We ran r2SCAN+rVV10 on a HfO2(001) thin-film capacitor (polar Pca2_1 phase) with TaN(001) electrodes at zero bias (short circuit) (8 cation planes thick, rock-salt TaN strained to fit the film, abrupt single-domain model, polarization counted from cubic fluorite, at the interface that the polarization points toward) (remark: not checked against measurements; the electrode is strained by up to 6.4%; an electrode reconstructed; the film reconstructed here) and found that its areal density of contacts from the film's Hf to the electrode's Ta is 28.7 per nm², its shortest length of contacts from the film's Hf to the electrode's Ta is 3.06 Å and its mean length of contacts from the film's Hf to the electrode's Ta is 3.46 Å.